PET-OMAD-S (machine-learned potential) predicts that InGa3P3As [R3m] has a lowest optical phonon at the zone centre (negative if imaginary) of 45.17 cm⁻¹.

GGA-PBEsol gives ordered Hf1.5Zr0.5Al [P-3m1, No. 164] an elastic constant C33 of 211.7 GPa, an elastic constant C44 of 64.77 GPa, a Drude plasma energy (mean over directions) of 3.971 eV, a Drude plasma energy (in the basal plane) of 3.725 eV, a Drude plasma energy (along c) of 4.423 eV and a resistivity times mean free path, ρλ (mean over directions) of 11.92 10⁻¹⁶ Ω m².

PET-OMat-S (machine-learned potential) gives Zn2HgMg2Te5 [R3m, No. 160] an elastic constant C44 of 12.72 GPa, a Poisson's ratio (Hill average) of 0.323, a longitudinal speed of sound in a polycrystal of 3.309 km/s, a transverse speed of sound in a polycrystal of 1.691 km/s and an elastic Debye temperature of 175.8 K.

r²SCAN gives ordered ZnGa0.5Al0.5 [C2/m, No. 12] (at 12 GPa) a calculated band gap of 0.0 eV.

r²SCAN gives CaLiYIn [F-43m] a volume of 27 Å³/atom.

HSE predicts that SnNiAuIn [P3m1, No. 156] has a volume of 20 Å³/atom.

SevenNet-0 (machine-learned potential) gives Nb3Ru4Ir [I4/mmm] a shear modulus (Hill average) of 19.67 GPa, a Young's modulus (Hill average) of 57.38 GPa, an elastic constant C11 of 245.2 GPa, an elastic constant C12 of 214.8 GPa, an elastic constant C13 of 226.0 GPa and an elastic constant C33 of 276.2 GPa.

PET-OMat-S (machine-learned potential) gives ZnMgSSe [P6_3mc, No. 186] (at 2 GPa) a mean lattice thermal conductivity at 300 K of 11.70 W/(m K), a lattice thermal conductivity across the c axis at 300 K of 13.54 W/(m K), a lattice thermal conductivity along the c axis at 300 K of 8.035 W/(m K) and a mean lattice thermal conductivity at 300 K with a single isotope of each element of 12.21 W/(m K).

GGA-PBEsol predicts that Ru2CaSrGe2 [P4mm, No. 99] has a resistivity times mean free path, ρλ (in the basal plane) of 36.23 10⁻¹⁶ Ω m², a resistivity times mean free path, ρλ (along c) of 149.8 10⁻¹⁶ Ω m², a Poisson's ratio (Hill average) of 0.235, a longitudinal speed of sound in a polycrystal of 4.140 km/s, a transverse speed of sound in a polycrystal of 2.436 km/s and an elastic Debye temperature of 289.2 K.

GGA-PBEsol predicts that B2 PdMn (+2.4% biaxial strain in the (001) plane) (remark: not the ground state; without LO-TO splitting) has a highest zone-center phonon frequency of 210 cm-1.

r²SCAN predicts that Hg2Tl2RbCsS4 [P2, No. 3] (-0.5% biaxial strain in the (001) plane) has a lowest optical phonon at the zone centre (negative if imaginary) of 14.96 cm⁻¹, a mean electronic relative permittivity of 4.609 and a long-wavelength refractive index (mean over directions) of 2.147.

r²SCAN predicts that SnCaK2GeS4 [Cm, No. 8] has a formation energy of -1.2 eV/atom.